- non-crystalline InGaZnO4 carrying 6.9 OH per nm² of surface, surface Zn atom (bonded to 4 O; 2.5 Å below the adsorbate-free surface's top heavy atom) beside reacted ClF3 (split into ClF2O (with O from the slab, on In) and F (on In)), adsorbed at a surface density of 0.86 × 10¹⁴ per cm²: HSE06 ΔSCF on r²SCAN+rVV10 geometries (remark: its lab check passed, but had no case like this; one small patch, and a learned potential made the glass; the surface is metastable, as it has a lower form; other products may be lower) core-level Zn 2p3/2 binding-energy shift (relative to the substrate's own line) 0.36 eV
- the intermediate in the aqueous oxidation of the Ge-Si bond of GeH-Si at a corner of a ten-atom cage cut from silicon and capped with H, as on a (111) face, with Si elsewhere (a cluster model of SiGe) by H2O2, 3 further explicit waters, etchant at 1 mol/L, multistep oxidation; at this point: with the bond whole: B3LYP-D4/C-PCM Ge-Si distance (bond to the leaving group) 2.575 Å
- Cu solute atom in the Σ9 (114)/[1-10] symmetric tilt GB of face-centred cubic Rh, areal solute density 1/1.23 nm⁻²: PBEsol (remark: only its sign in r2SCAN was checked against measurements; the fracture surfaces are metastable) Rice-Wang change in the work of separation per solute atom (negative if embrittling) (solute left where the cleavage finds it) -0.37 eV
- NiAl (space group Pm-3m), free-standing 3 nm thick (100) film, 21 atomic layers, both faces Al-terminated, 300 K, current along [010], by projection on atomic spheres: r²SCAN share of the ballistic conductance (layer 7 from the top, Al) 0.9 %, share of the ballistic conductance (layer 8 from the top, Ni) 9.8 %, share of the ballistic conductance (layer 9 from the top, Al) 0.9 %, share of the ballistic conductance (layer 10 from the top, Ni) 9.3 %, share of the ballistic conductance (layer 11 from the top, Al) 0.9 %
- gaseous TiF4(OMe2)⁻, doublet, anion of: (dimethyl ether)tetrafluorotitanium: ωB97X-D3(BJ) Hirshfeld charge on the Ti atom 0.40 e, least positive Hirshfeld charge on one F atom -0.38 e, most positive Hirshfeld charge on one F atom -0.35 e, Hirshfeld charge on the dimethyl ether ligand 0.03 e, Hirshfeld spin population on the Ti atom 0.90, lowest Hirshfeld spin population on one F atom 0.01
- a (111) superlattice of perovskite SrTiO3 and SrSnO3, 2 and 2 cation planes in turn, stress-free, space group Pc: PBEsol (remark: not checked against measurements) lowest zone-center optical phonon (40-atom cell, no LO-TO splitting) 66 cm-1, highest zone-center optical phonon (40-atom cell, no LO-TO splitting) 772 cm-1
- one Mg atom on free-standing monolayer 1T-PtSe2 with two Se vacancies, one in each face and as close as they can be: r²SCAN+rVV10 (remark: not checked against measurements; leaving the opening costs more) barrier to pass through the sheet from where it lands 0.98 eV
- gas-phase reaction MoI4 → MoI3 + I: PBE0-D3(BJ) bond dissociation enthalpy at 298 K 221.4 kJ/mol, reaction entropy at 298 K and 1 bar 145 J/(mol K)
- Be–Ti pair (neutral atoms, isolated), lowest state found, impact parameter b = 0, vs. E_cm: scalar-relativistic CCSD(T) (remark: not checked against measurements) distance of closest approach (at 1000 eV) 0.2835 Å, distance of closest approach (at 3000 eV) 0.1628 Å
- Li5Tl2 (space group #166), r²SCAN geometry: r²SCAN with spin–orbit coupling mean Fermi velocity 7.94 ×10⁵ m/s
- AuBr3 → AuBr2 + Br (gas phase): PBE0-D3(BJ)//ωB97X-D3(BJ) (remark: not checked against measurements; includes a large, rough spin-orbit shift) bond dissociation energy at 0 K 0.89 eV
- freestanding Hf0.5Zr0.5O2 membrane with (001) faces and 2 cation layers, derived from the monoclinic P21/c polymorph, alternating Hf and Zr planes, bare surfaces: r²SCAN on r²SCAN+rVV10 geometries (remark: not checked against measurements) energy of the crystal that it was cut from relative to the bulk monoclinic (P21/c) phase 0.3 meV per cation
- the reaction Ti(NH2)I2* + H* → Ti(NH2)I* + HI* on N/Ti-terminated TiN(100): r²SCAN+rVV10//rev-vdW-DF2 (remark: the same calculation in rev-vdW-DF2 missed its lab check; only an estimate, as no saddle converged; the top lies below the separated reactants or products) activation barrier from the separately adsorbed reactants 2.02 eV
- gas-phase reaction BH2(nPr) → BH + C3H8: ωB97M-V//PBE0-D3(BJ) (remark: not checked against measurements) reaction enthalpy at 298 K 354.7 kJ/mol, Gibbs energy of reaction at 298 K and 1 bar 317 kJ/mol, Gibbs energy of reaction at 500 K and 1 bar 291 kJ/mol, Gibbs energy of reaction at 700 K and 1 bar 266 kJ/mol
- gas-phase dissociative electron attachment e⁻ + SiH2(iPr) → SiH(iPr)⁻ + H: r²SCAN-D4//ωB97X-D3(BJ) (remark: not checked against measurements) thermochemical threshold energy at 0 K 2.02 eV
- SiO2 on Si0.75Ge0.25(110) biaxially strained to the Si lattice constant, Si atom (bonded to 4 Si at 2.33 to 2.35 Å; 2.9 Å into the Si0.75Ge0.25 from the interface) in a stack: r²SCAN ΔSCF on HSE06 geometries (remark: atoms' shifts narrowly missed their lab check; one small model of the interface; the frozen core made Si's shifts 12% too large in test molecules) core-level Si 2p binding-energy shift (relative to the mean line inside the Si0.75Ge0.25) -0.14 eV
- SiC (space group P63mc), 4H polytype, in tension along [2-1-13], other stresses relaxed: PBEsol true tensile stress (at 15% tensile strain) 48.5 GPa, true tensile stress (at 17.5% tensile strain) 49.8 GPa, true tensile stress (at 18.8% tensile strain) 49.6 GPa, true tensile stress (at 20% tensile strain) 47.7 GPa
- clean Ir(111) surface after uptake of 1.3 Br atoms/nm², cell area 0.76 nm²: r²SCAN+rVV10 (remark: from a provisional projection) mean ICOHP of the intact back bonds to Ir before the modification (surface Ir bonded to 1 Br of the added atoms) -1.53 eV, mean ICOHP of the intact back bonds to Ir after the modification (surface Ir bonded to 1 Br of the added atoms) -1.44 eV
- the gas-phase dissociative electron attachment e⁻ + GeHMe2Cl → GeHMe2⁻ + Cl: B2GP-PLYP-D3(BJ)//ωB97X-D3(BJ) (remark: not checked against measurements) thermochemical threshold energy at 0 K 3.16 eV
- reaction C2H6* → 2 CH3* on Mo/N-terminated β-Mo2N(001): RPBE//rev-vdW-DF2 (remark: the reactant is unbound in this method, so this means little) activation barrier from the adsorbed reactant 2.66 eV
- gaseous [FeBr2]2: PBE0-D3(BJ) (remark: a ground state's spin is unsure) dipole moment 0.01 D, HOMO energy -8.09 eV, theoretical HOMO-LUMO gap 4.88 eV, zero-point energy 11.0 kJ/mol, standard entropy at 298 K 453 J/(mol K), harmonic wavenumber of the strongest infrared band 340 cm-1
- Mg at the symmetric tilt GB in hcp Ru with boundary plane (10-11) and tilt axis [1-210], taking the place of ruthenium atoms, 2.53 solute atoms per square nanometre: r²SCAN + Landauer transport (remark: this method missed its lab check on pure metals' clean boundaries; may not be converged) specific resistance added to the clean boundary's 0.301 fΩ m², specific resistance 0.586 fΩ m², mean electron reflection probability 48.7 %, Landauer conductance per area 0.8320 ×10¹⁵ S/m²
- gas-phase reaction Si(CH3)2(N(CH3)2)2 + SiH3OH → Si(CH3)2(OSiH3)(N(CH3)2) + HN(CH3)2, second reactant: a molecular model of a lone silanol, in its smallest model; surface modeled: silica: ωB97M-V//ωB97X-D3(BJ) (remark: not checked against measurements) reaction enthalpy at 298 K -66.2 kJ/mol, Gibbs energy of reaction at 100 °C and 1 bar -69.9 kJ/mol, Gibbs energy of reaction at 200 °C and 1 bar -70.6 kJ/mol, Gibbs energy of reaction at 300 °C and 1 bar -71.1 kJ/mol, Gibbs energy of reaction at 400 °C and 1 bar -71.5 kJ/mol
- L12 Cu3Au (space group Pm-3m), r2SCAN structure: r²SCAN with spin–orbit coupling + Boltzmann transport with a constant mean free path (remark: the same calculation in r2SCAN missed its lab check; the mean Hall coefficient's sign depends on the scattering that is assumed) ordinary weak-field Hall coefficient at 295 K (negative if electron-like) -0.090 ×10⁻¹⁰ m³/C
- zinc blende AlN with Mg on 4.17% of the cation sites and Ti on 4.17% of the cation sites, stress-free, one quasi-random Al44Mg2Ti2N48 cell: LDA (remark: not checked against measurements) energy relative to the wurtzite phase 58.5 meV per formula unit
- non-crystalline Al2O3 with 7.2 surface OH groups per square nanometer, reaction O-H* + WCl5 → O-WCl4* + HCl at a full inhibitor layer of bis(dimethylamino)dimethylsilane (bound by SiMe2(NMe2)2 + H* → SiC4H12N* + C2H7N; 1.8 per nm²), less one molecule per cell,, supercell area of 1.11 nm²: HSE06-D3(BJ)//r²SCAN+rVV10 (remark: not checked against measurements; one patch of a glass that a learned potential made; the slab has a lower form) transition-state energy (relative to the separated reactants) -1.47 eV, activation barrier (from the adsorbed state) 0.64 eV, shift of the transition-state energy by the inhibitor (inhibited less uninhibited surface, each at its best site) 0.07 eV, reaction energy (from the separated reactants to the adsorbed products) -2.38 eV, reaction energy (from the separated reactants to the separated products) -1.93 eV
- LaCu2 (space group #191): r²SCAN with spin–orbit coupling + Boltzmann transport (remark: the same calculation in r2SCAN missed its lab check) phonon-limited resistivity at 295 K (along a) 16.7 μΩ cm, phonon-limited resistivity at 295 K (along c) 27.9 μΩ cm, phonon-limited resistivity at 295 K (averaged over directions) 19.2 μΩ cm
- non-crystalline In-Zn oxide of metal composition In:Zn = 1:3, Zn atom (bonded to 5 O; to 3 O without the defect; 3.73 Å from the defect) at an O vacancy holding one H (charge -1; as H on metal; the missing O was bonded to 1 In and 3 Zn; nearest metals Zn at 1.9 Å, Zn at 2.0 Å, Zn at 2.1 Å, In at 2.1 Å and Zn at 3.0 Å): r²SCAN (remark: not checked against measurements; a learned potential made the glass; it may ionize in a larger cell; metals trap two of the electrons, and in HSE06 such forms are almost never as stable as charge +1; without the cell's charged background, about 0.2 eV higher per unit of positive charge; with the core hole its sign may differ) initial-state Zn 1s binding-energy shift (relative to its element's mean in the defect-free film) -0.29 eV, initial-state Zn 1s binding-energy shift (relative to the same atom without the defect) -0.93 eV
- PtBr → Pt + Br (gas phase): B2GP-PLYP-D3(BJ)//ωB97X-D3(BJ) (remark: not checked against measurements; a ground state's spin is unsure) bond dissociation energy at 0 K 2.86 eV
- gaseous MoO(OH)2, name: dihydroxooxomolybdenum: ωB97M-V without VV10//ωB97X-D3(BJ) (remark: not checked against measurements; a ground state's spin is unsure) mean static electronic polarizability 7.58 Å³
- gas-phase electron-impact dissociative ionization MgO + e⁻ → O⁺ + Mg + 2e⁻: ωB97M-V//ωB97X-D3(BJ) (remark: not checked against measurements; spin-contaminated) thermochemical threshold energy at 0 K 15.88 eV
- SbH2F → SbH2 + F (gas phase): PBE0-D3(BJ)//ωB97X-D3(BJ) (remark: not checked against measurements) bond dissociation energy at 0 K 4.19 eV